With GGA-PBE, we obtain for monoclinic MgSiO3 (C2/m) (remark: doubtful) a reciprocal of the direction-averaged inverse hole effective mass of 6.018 m0. With AM05, we obtain for monoclinic InGaScN3 (Pm) (1 + 1 superlattice) (remark: doubtful) a reciprocal of the direction-averaged inverse hole effective mass of 0.745 m0. Calculations on trigonal YLaO3 (P3m1) (1 + 1 superlattice) with GGA-PBEsol (remark: doubtful) yield a reciprocal of the direction-averaged inverse hole effective mass of 1.133 m0. Calculations on cubic SnCsBr3 with GGA-PBE yield a reciprocal of the direction-averaged inverse hole effective mass of 0.064 m0. Calculations on monoclinic CuLiClBr (Pm) (1 + 1 superlattice) with GGA-PBEsol (remark: doubtful) yield a reciprocal of the direction-averaged inverse hole effective mass of 1.059 m0. With RPBE, we obtain for orthorhombic Cd3SSe2 (Imm2) a reciprocal of the direction-averaged inverse hole effective mass of 0.249 m0. Calculations on hexagonal WSeS (P-6m2) (4 + 4 superlattice) with GFN1-xTB (tight binding) yield a reciprocal of the direction-averaged inverse hole effective mass of 0.723 m0. With r²SCAN, we obtain for Sc2TaNbO8 (Cmmm) (1 + 1 superlattice) a reciprocal of the direction-averaged inverse hole effective mass of 2.058 m0. With GGA-PBEsol, we obtain for orthorhombic ordered Zn0.5Cd0.5S0.5Te0.25Se0.25 (Fmm2) (1 + 1 superlattice) a reciprocal of the direction-averaged inverse hole effective mass of 0.214 m0. With RPBE, we obtain for CsSnICl2 (P4/mmm) a reciprocal of the direction-averaged inverse hole effective mass of 0.075 m0. Calculations on monoclinic ordered MgS0.5Se0.25Te0.25 (Pm) with GGA-PBE (remark: doubtful) yield a reciprocal of the direction-averaged inverse hole effective mass of 0.558 m0. With r²SCAN, we obtain for orthorhombic ordered PbHf0.5Ti0.5N2 (Pmc2_1) (2 + 2 superlattice) a reciprocal of the direction-averaged inverse hole effective mass of 0.636 m0. Calculations on trigonal Ga2InP3 (P3m1) with GGA-PBEsol yield a reciprocal of the direction-averaged inverse hole effective mass of 0.195 m0. Calculations on tetragonal Li3PSe2S2 (P-42m) (2 + 2 superlattice) with GGA-PBE yield a reciprocal of the direction-averaged inverse hole effective mass of 1.884 m0. With PBEsol+D3(BJ), we obtain for tetragonal LaAl2SbO6 (P4/mmm) (1 + 1 superlattice) (remark: doubtful) a reciprocal of the direction-averaged inverse hole effective mass of 1.106 m0. With GGA-PBEsol, we obtain for rhombohedral Ga2InScO6 (R3) (2 + 2 superlattice) (remark: doubtful) a reciprocal of the direction-averaged inverse hole effective mass of 2.583 m0.